tetragonal CaCo2B2 (I4/mmm) by r²SCAN → unscreened free-electron (Drude) plasma energy 2.17 eV, lowest of the three principal unscreened plasma energies 1.70 eV, lowest plasmon energy 15.14 eV, solar-weighted absorptance of an optically thick sample 53 %, VLT (10 nm film) 44 %, hyperbolic bandwidth 0.00 eV
orthorhombic La2Pt5Zn3 (Ibam) by r²SCAN → avg. Bader charge (La) 1.71 e, avg. Bader charge (Pt) -0.93 e, avg. Bader charge (Zn) 0.41 e
tetragonal MgZr2Zn2 (P4/mbm) by r²SCAN → Zr-4d N(E_F) per eV per Zr atom 1.02, Zn-3d N(E_F) per eV per Zn atom 0.018
rhombohedral Y2RhTe (R3m) by r2SCAN+rVV10 → R at λ = 450 nm 43 %, R at λ = 550 nm 37 %, R at λ = 633 nm 39 %, R at λ = 650 nm 41 %
orthorhombic LiSm2MnS5 (Cmc2_1) by r2SCAN shifted to the HSE06 gap → n_a(589 nm) 2.74, n (E ∥ b, λ = 589 nm) 2.54, index of refraction along c at a wavelength of 589 nm 2.53
tetragonal SrPd3Si (P4/nmm) by r²SCAN → absorptive part of the interband relative permittivity at 0.5 eV 44, absorptive part of the interband relative permittivity at 0.75 eV 40, absorptive part of the interband relative permittivity at 1 eV 25, absorptive part of the interband relative permittivity at 1.25 eV 25, absorptive part of the interband relative permittivity at 1.5 eV 25, absorptive part of the interband relative permittivity at 2 eV 20
triclinic C16H24O6 (P-1) by r2SCAN+rVV10 → effective electron mass along a direction 14° from [010] 1.8 m_e, effective electron mass at 21° to the a* axis 4.7 m_e
orthorhombic Sc2Rh3Ge5 (Cmc2_1) by r²SCAN → mean atomic volume 16.4 Å³ per atom
trigonal Ba2(BO3)I (P-3m1) by r2SCAN shifted to the HSE06 gap → direct absorption edge (α = 1 μm⁻¹) 5.88 eV, calculated excess of the optical onset over the energy gap 0.66 eV, direct absorption edge (α = 10 μm⁻¹) 6.25 eV, coefficient of direct absorption for 589 nm light 0.00 per μm, ideal solar cell efficiency for a 0.5 μm thick absorber with direct absorption only 0.0 %
tetragonal FePt2Zn (P4/mmm) by r²SCAN → Fermi-level DOS including spin-orbit effects 0.40 per eV per atom, atomization energy per atom with SOC 4.55 eV atom⁻¹
orthorhombic LaMg5Ir2 (Immm) by r²SCAN → absorptive part of the interband relative permittivity at 0.5 eV 80, absorptive part of the interband relative permittivity at 0.75 eV 57, absorptive part of the interband relative permittivity at 1 eV 42, absorptive part of the interband relative permittivity at 1.25 eV 26, absorptive part of the interband relative permittivity at 1.5 eV 22, absorptive part of the interband relative permittivity at 2 eV 14
monoclinic Y6GeTe2S3 (C2/m) by r²SCAN → worst-axis ρ_0λ 29.0 ×10⁻¹⁶ Ω m²
rhombohedral CaY2SnO6 (R3) by r²SCAN → mean Bader basin volume V_Bader of Ca 11.7 Å3, mean Bader basin volume V_Bader of Y 12.9 Å3, mean Bader basin volume V_Bader of Sn 10.4 Å3, mean Bader basin volume V_Bader of O 15.1 Å3
orthorhombic MgThN2 (Pnma) by r2SCAN shifted to the HSE06 gap → calculated excess of the optical onset over the energy gap 0.93 eV, direct absorption edge (α = 10 μm⁻¹) 3.11 eV, coefficient of direct absorption for 589 nm light 1.1 per μm, ideal solar cell efficiency for a 0.5 μm thick absorber with direct absorption only 16.8 %
tetragonal Cu3GeO4 (I-42m) by r2SCAN+U → absorptive part of the interband relative permittivity at 3 eV 0.96, absorptive part of the interband relative permittivity at 5 eV 2.1
triclinic C10H8ClMnN3O2 (P-1) by r2SCAN+rVV10 → Mn 3d electron count per atom (filled states) 5.2, mean energy of the filled manganese 3d states measured from the valence band edge -1.86 eV, C 2p electron count per atom (filled states) 2.5, mean energy of the filled carbon 2p states measured from the valence band edge -5.84 eV, O 2p electron count per atom (filled states) 4.7, mean energy of the filled oxygen 2p states measured from the valence band edge -4.19 eV
tetragonal BaPd2In2 (I4/mmm) by r²SCAN → optical absorption per unit volume of a small spherical particle in water between 400 and 700 nm 34 μm²/μm³, optical absorption per unit volume of a small spherical particle in water between 700 and 1350 nm 4.4 μm²/μm³
Ag6Zn5Al (Cmmm) by r²SCAN → hyperbolic bandwidth 0.00 eV, average imaginary part of the interband relative permittivity (800–2500 nm) 6.2
monoclinic MnPd2Te3 (P2_1/m) by r2SCAN+rVV10 → mean atomic volume 23.5 Å³ per atom
monoclinic Rb2Th(SH)2S2 (C2/m) by r2SCAN+rVV10 → absolute value of eQV_zz/h at the thorium nucleus 1734 MHz, Th NQR frequency ν_NQR (highest line) 508 MHz, main component V_zz of the EFG tensor at H 2.24 ×10²¹ V/m², EFG asymmetry parameter η at the H site 0.03, absolute value of eQV_zz/h at the hydrogen nucleus 0.155 MHz, H NQR frequency ν_NQR (highest line) 0.117 MHz
BaPdScSe3 (Pnma) by r2SCAN+rVV10 → worst-axis ρ_0λ 739 ×10⁻¹⁶ Ω m²
cubic Nb6PdPt (Pm-3) by r²SCAN → R at λ = 450 nm 65 %, R at λ = 550 nm 66 %, R at λ = 633 nm 65 %, R at λ = 650 nm 65 %
triclinic C18H15F4IrNO (P-1) by r2SCAN+rVV10 → mean atomic volume 9.7 Å³ per atom
tetragonal MgRh4Ge6 (I-42m) by r²SCAN → main component V_zz of the EFG tensor at Mg 1.80 ×10²¹ V/m², EFG asymmetry parameter η at the Mg site 0.00, absolute value of eQV_zz/h at the magnesium nucleus 8.65 MHz, Mg NQR frequency ν_NQR (highest line) 2.59 MHz, main component V_zz of the EFG tensor at Rh 3.47 ×10²¹ V/m², EFG asymmetry parameter η at the Rh site 0.98